Calculated properties

Calculations on a shorted MIM capacitor with a wurtzite Al0.67Sc0.33N(0001) dielectric and Pt(111) electrodes (8 cation planes thick, ordered alloy with zigzag chains of the rarer cation, fcc Pt strained to fit the film, abrupt single-domain model, with Ti in place of the metal of the electrode's first plane at its top interface, polarized away from the top interface, at the interface that the polarization points away from) with r2SCAN+rVV10 (remark: not checked against measurements; an electrode reconstructed) yield a N_contacts/A for Sc(film)–Ti(electrode) of 14.5 per nm², a smallest interatomic separation between film-side Sc and electrode-side Ti of 2.68 Å and an average contact length d_avg from scandium in the film to titanium in the electrode of 3.15 Å.